DFT results

O vacancy with added NH near the a-HfO2/a-SiO2 interface, 1.2 Å into the amorphous HfO2 from interface 1 by TASK (remark: one site in one model; a metastable level in HSE06; the passivant doesn't stay bonded at the defect; the defect moves or rebonds away from this site; includes a wider rearrangement of the stack; an unsure charge correction; the same calculation in HSE06 missed its lab check) -> (+4/+3) charge transition level above the a-HfO2 VBM 1.64 eV
interstitial O near the interface of amorphous HfO2 on amorphous Al2O3, 5.8 Å into the amorphous HfO2 from interface 1, bonded to 3 Hf + 1 O at charge +2, bonded to 4 Hf at charge -2 by TASK (remark: one site in one model; the glass itself may hold the carrier; the same calculation in HSE06 missed its lab check) -> (+2/0) charge transition level above the a-HfO2 VBM 0.22 eV